Computed values

crystal; space group; system; functional; result
Pt3Zr2S3Se7; P3m1; -; PBE+D3(BJ); E_f -0.80 eV/atom
TiAl2; I41/amd; (001) surface, 12.2 Å film; EAM (force field); surface energy γ 1.09 J m-2
FeCo3PtNi3; P-4m2; -; PBEsol; "density of states N(E) averaged over approximately EF ± 0.4 eV 1.105 states/eV per atom; spin polarisation in the vicinity of the Fermi level -54.16 %; maximum local spin moment 2.677 Bohr magnetons"
Ga3PAsSb; Cm; (010) face, 4.1 Å film; PBEsol; surface energy γ 0.53 J m-2